{"compound": "Ag2TeSe4", "space_group": "Pbam", "system": "P substituting for Se (2-fold site), 1 in 16", "method": "SevenNet-0 (machine-learned potential)", "remark": "doubtful: it relaxed to a cell whose proportions differ from the given one's by over 8%", "substitution energy [eV]": 0.10}
{"compound": "PtNi5", "space_group": "P4/mmm", "system": "(110) surface, 10.9 Å film", "method": "PBEsol", "work function [eV]": 5.23}
{"compound": "B2 FeAl", "system": "substitutional Sb impurity at the Al site, 1 in 16", "method": "HISS", "remark": "doubtful: the cell isn't fully relaxed", "density of states within about 0.4 eV of the Fermi level [states/eV per atom]": 0.324, "spin polarisation near the Fermi level [%]": -47.94, "net spin moment of the cell [μB]": 39.02, "largest spin moment on one atom [μB]": 2.784}
{"compound": "monoclinic SrCa2Cu9", "space_group": "C2/m, monoclinic", "method": "r²SCAN+D3(BJ)", "density of states within about 0.4 eV of the Fermi level [states/eV per atom]": 0.421}
{"compound": "monoclinic W5Si3", "space_group": "C2/c, monoclinic", "system": "substitutional Hf impurity at the W site (15-fold site), 1 in 20", "method": "r²SCAN+SOC", "density of states within about 0.4 eV of the Fermi level [states/eV per atom]": 0.488}
{"compound": "rhombohedral CaGa2As2O7", "space_group": "R32, rhombohedral", "system": "substitutional S impurity at the O site (2-fold site), 1 in 21", "method": "r²SCAN+rVV10", "calculated widest gap near the Fermi level [eV]": 3.749, "calculated gap between filled and empty levels [eV]": 3.749}
{"compound": "monoclinic TiTaO4", "space_group": "P21/c, monoclinic", "system": "(001) face, 10.1 Å film", "method": "HSE12s", "largest spin moment on one atom [μB]": 0.746}
{"compound": "monoclinic Pb6STe5", "space_group": "C2/m, monoclinic", "method": "HSE06", "mean distance from Te to its 6 nearest neighbours [Å]": 3.245}
{"compound": "orthorhombic Ge2Si", "space_group": "C2221, orthorhombic", "system": "substitutional P impurity at the Ge site (site 2 of 3), 1 in 32", "method": "HSE06", "calculated widest gap near the Fermi level [eV]": 1.098, "calculated gap between filled and empty levels [eV]": 0.000}
{"compound": "A15 Ta3Pt", "method": "PBEsol", "energy of formation [eV/atom]": -0.41}
{"compound": "monoclinic Y2ScAlO6", "space_group": "C2/m, monoclinic", "system": "substitutional Cl impurity at the O site (3-fold site), 1 in 36", "method": "HSE06", "lattice constant a [Å]": 9.404, "lattice constant b [Å]": 5.382, "lattice constant c [Å]": 5.428, "mean distance from the doped site to its 3 nearest neighbours [Å]": 2.468, "change in volume per atom [%]": 2.285}
{"compound": "hexagonal Pd2AsTe", "space_group": "P-6m2, hexagonal", "system": "(11-20) face, 4.0 Å film", "method": "r2SCAN", "work function [eV]": 4.73}